Within r²SCAN with HSE06 band edges, a Ni_Sn center in rutile SnO₂ (remark: a further charge may be stable; a charge may not be stable; this method missed its lab check) is found to have a lowest thermodynamically stable charge state of -2 e.
Within r2SCAN, a regular Al-O bond near the interface of Al2O3 on GaN(0001) (1.6 Å into the amorphous Al2O3 from interface 1, the Ga face, (0001), of GaN against Al2O3, total charge 0, reaction: among the atoms of Al-O + H2, a step that breaks Ga-O, O-Al and H-H and forms Ga-H and O-H) (remark: one path at one site in one model; a more direct path may be much lower; not checked against measurements) is found to have a forward energy barrier of 0.87 eV and an energy of the transition state relative to the final state of 0.37 eV.
Er on Si's site in 3C-SiC (F-43m) (charge -1, no free-carrier scattering) was studied in r²SCAN + T-matrix and Boltzmann transport (remark: this method missed its lab check on dopants that give free carriers; the defect's scattering is probably a little low), where its n_defect for a 10% reduction in κ_L at 300 K equals 1.9e+18 cm⁻³ and its n_defect for a 50% reduction in κ_L at 300 K equals 3.8e+19 cm⁻³.
Within rev-vdW-DF2//r²SCAN+rVV10, the reaction N-H* + RuO4 → N-RuO3(OH)* on a-Si₃N₄ with 4.3 NH₂/nm² and 4.3 NH/nm² (lateral cell area: 1.16 nm²) (remark: r2SCAN+rVV10 missed its lab check on barriers; a lower path may exist; a spin crossing wasn't calculated; an electron probably moves on adsorption; its edge-sharing tetrahedra may be unusually reactive; its electronic state is in doubt; one patch of a glass that a learned potential made; the slab has a lower form) is found to have a surface reaction barrier starting from the adsorbed state of 1.18 eV.
Within rev-vdW-DF2, stepped Rh(211) with one Rh atom at a depth of 2.2 Å replaced by B (B does not stay on-site when relaxed) (remark: this method missed its lab check on pure metals) is found to have a ΔE for host + BH₃(g) → host with B in place of one Rh + 3/2 H₂(g) + Rh(s) of -0.63 eV and a solute segregation energy (zero at the corresponding site 4.5 Å deep, negative where this site is more stable) of -0.78 eV.
Within scalar-relativistic ωB97M-V, a free pair of neutral aluminum and potassium atoms (zero of energy at infinitely separated atoms, lowest electronic state obtained) (remark: not checked against measurements) is found to have an E_int at R = 0.4 Å of 1165.3 eV, an E_int at R = 0.45 Å of 844.9 eV, an E_int at R = 0.5 Å of 624.7 eV, an E_int at R = 0.6 Å of 366.5 eV, an E_int at R = 0.7 Å of 234.0 eV and an E_int at R = 0.8 Å of 159.9 eV.
The reaction O-H* + SiH(NMe2)3 → O-Si(NMe2)3* + H2 (SiH(NMe2)3 = tris(dimethylamino)silane) on methyl-terminated amorphous SiO₂ with residual OH (2.8 Si-CH₃ and 1.4 OH per nm²), a model of SiOCH (A = 1.45 nm², P = 10 Pa) was studied in transition-state theory on ωB97M-V//r²SCAN+rVV10 (remark: r2SCAN+rVV10 missed its lab check on sticking probabilities; one patch of a glass that a learned potential made; the slab may have a lower form; with estimated vibrations), where its log10(k/s⁻¹) from the adsorbed state at 250 °C equals -6.2.
Within r²SCAN on PBEsol geometries, O on an interstitial site at the 1/2⟨111⟩ dislocation of screw character in Ta (#229) (1/2⟨111⟩ dislocation, line along ⟨111⟩, one defect every 8.5 Å along the dislocation) (remark: this method missed its lab check; may be wrong, to judge by measurements) is found to have a defect–dislocation binding energy, positive for attraction of 0.27 eV.
gaseous Si(SiH3)F3 (name: trifluoro(silyl)silane) was studied in ωB97M-V//ωB97X-D3(BJ), where its ionisation energy (vertical) equals 11.80 eV and its adiabatic IE equals 10.60 eV.
Within r²SCAN+rVV10, the reaction Si-O + NH3 → Si-NH2 + H-O of one molecule with one Si-O bond in porous OSG low-k dielectric (SiCOH) with Si:CH3 = 3:2 (represented by Si₂₇C₁₈O₄₅H₅₄) (one typical bond, r = 1.62 Å, θ(Si–O–Si) = 152°, nearest neighbors of attacked Si: 3 O and 1 C, of leaving O: 2 Si) (remark: this method missed its lab check on reaction energies; the glass is a bond-switching model) is found to have a reaction Gibbs energy at 25 °C and 1 bar partial pressure of each gas of 1.05 eV, a reaction Gibbs energy at 400 °C and 1 bar partial pressure of each gas of 1.65 eV and a reaction Gibbs energy at 900 °C and 1 bar partial pressure of each gas of 2.41 eV.
electron-impact ion-pair formation from gas-phase NbF₄(NCO) giving NbF₃(NCO)⁺ and F⁻ was studied in r²SCAN-D4//ωB97X-D3(BJ) (remark: not checked against measurements), where its thermochemical reaction threshold ΔE(0 K) equals 9.65 eV.
An O atom (bonded to 2 In and 1 Ga; 3.44 Å from the defect) at an O vacancy (charge 0; the missing O was bonded to 1 In and 2 Ga; nearest metals In at 1.7 Å, Ga at 1.8 Å, Ga at 2.5 Å, Ga at 3.3 Å and In at 3.4 Å) in amorphous ternary oxide containing indium and gallium in a mole ratio of 2 to 1 was studied in HSE06 on r²SCAN geometries (remark: such values missed their lab check; a learned potential made the glass; includes a lasting rearrangement of the glass), where its ¹⁷O C_Q equals 4.78 MHz.
the gas-phase reaction Al(N(CH3)2)2I → Al(N(CH3)2)I + N(CH3)2 was studied in PBE0-D3(BJ) (remark: not checked against measurements), where its molar reaction enthalpy at 298 K equals 350.5 kJ/mol and its reaction entropy at 298 K and 1 bar equals 194 J/(mol K).
Within PBE0-D3(BJ) on r²SCAN+rVV10 geometries, one H2O molecule in borophosphosilicate glass (Si₂₈B₆P₄O₇₅, B:P:Si = 3:2:14) (at the bottleneck of one simulation cell, in a ring of 6 Si, 1 B, 1 P and 8 O atoms, centered 2.13 Å from the nearest atom of the unperturbed glass, shortest contact H–O 1.77 Å) (remark: not checked against measurements; the glass is a bond-switching model; a lower path may be missing) is found to have a permeation barrier (highest point on the lowest-barrier path through the glass, relative to the free gas) of 0.09 eV and an activation energy for diffusion, from the most stable site to the top of the easiest path through the glass of 1.00 eV.
A K_C center in C (#227) (charge state +1, 2 unpaired electrons, free-carrier scattering neglected, defect concentration 1 × 10²⁰ cm⁻³) was studied in HSE06 (partly with r²SCAN force constants) + T-matrix and Boltzmann transport (remark: the same calculation in r2SCAN missed its lab check on dopants that give free carriers; leaves out scattering by the defect's spin or reorientation; from a small supercell, whose images affect the defect strongly; rough, as it relaxed to another structure than r2SCAN's; that move may be an artifact of one k-point), where its lattice contribution to the thermal conductivity at 200 K equals 950 W/(m·K), its lattice contribution to the thermal conductivity at 400 K equals 507 W/(m·K) and its lattice contribution to the thermal conductivity at 600 K equals 435 W/(m·K).
the reaction Al(CH3)2Cl* → Al(CH3)Cl* + CH3* on Al/Co-terminated CoAl(110) precovered with 1.9 (EtCp) per nm² (1.6 nm² cell) was studied in optB88-vdW//rev-vdW-DF2 (remark: the same calculation in rev-vdW-DF2 missed its lab check on clean surfaces' barriers; the clean surface's value is doubtful; the clean surface's cell may differ in width), where its ΔE_TS relative to the clean surface (gas-phase reference for both) equals 0.06 eV.
Within RPBE ΔSCF on r²SCAN+rVV10 geometries, an F atom (bonded to Al of the surface; one of 2 alike) of reacted ClF3 (split into Cl (on Al and Ni) and 3 × F (on Al)) on clean (110) surface of NiAl (adsorption density 1.08 nm⁻²) (remark: not checked against measurements; other products may be lower) is found to have a ΔE_B(F 1s) vs. the mean for inequivalent Cl-bound F in ClF₃(g) after adding the work function Φ of the adsorbate-free surface of -5.08 eV.
MoOCl₄ on NH-terminated TiN(111), with 1 ML NH in the next-layer N sites (molecularly adsorbed at 1.08 per nm²) was studied in rev-vdW-DF2 (remark: not checked against measurements; an idealized termination), where its E_ad (negative values indicate attraction to the surface) equals -2.35 eV.
A vacancy of Hf next to interstitial H in monoclinic HfO2 (P21/c) (charge -3, C1 symmetry, local vibrational mode: the highest of 2, mainly a stretch of O-H) was studied in r2SCAN, where its fraction of the mode's kinetic energy localized on the defect's H atom equals 0.94 and its squared amplitude of the normalised mass-weighted eigenvector on one O atom at a distance of 0.99 Å from the defect H equals 0.06.
Within optB88-vdW//r²SCAN+rVV10, a full inhibitor layer of hexamethyldisilazane (bound by SiMe3(NHSiMe3) → SiC3H10N* + SiC3H9*) on bare Mo(110) slab (1.54 nm² surface unit cell, packing density 1.3 molecules/nm²) (remark: r2SCAN+rVV10 missed its lab check on layers' densities and losses) is found to have an average energy change of the reaction per molecule of -2.27 eV and a reaction energy of putting back the most weakly held molecule of -2.32 eV.
Within PBEsol, ytterbium-doped HfO₂ in the polar Pca2_1 phase, Yb on 18.8% of cation sites with compensating V_O on 4.69% of O sites (cell and ions relaxed to zero stress, single Hf₂₆Yb₆O₆₁ SQS cell) (remark: not checked against measurements; the polar phase is strongly distorted; a more distorted form of the stress-free polar phase is lower) is found to have an average high-frequency dielectric constant ε_∞ of 4.92.
The reaction Si-CH3 + HF → Si-F + CH4 of one molecule with one Si-CH3 bond in Si₃₀C₁₀O₅₅H₃₀ supercell representing OSG (SiCOH) with 1 terminal methyl per 3 Si (for one representative 1.83 Å Si–C bond, attacked Si coordinated by 3 O and 1 C, leaving C by 3 H and 1 Si, at 110°, 110° and 112° to the breaking bond) was studied in PBE0-D3(BJ) on r²SCAN+rVV10 geometries (remark: barely checked against measurements; the glass is a bond-switching model; probably about 0.2 eV too low, to judge by coupled cluster on molecules), where its transition-state energy relative to the gas-phase molecule and pristine glass equals 1.55 eV and its reaction barrier measured from the molecule's most stable state beside the bond equals 1.97 eV.
an O vacancy near the interface of amorphous Al2O3 on bixbyite In2O3(001) (7.3 Å into the bixbyite In2O3 from interface 1) was studied in HSE06 (remark: one site in one model; one charge is only metastable; this method missed its lab check), where its ε(+2/+1) above E_V of bixbyite In₂O₃ equals 2.66 eV and its ε(+1/0) above E_V of bixbyite In₂O₃ equals 2.72 eV.
Within r²SCAN-D4//ωB97X-D3(BJ), the gas-phase dissociation BH(NMe2) → B(NMe2) + H (remark: not checked against measurements) is found to have a BDE(0 K) of 3.27 eV.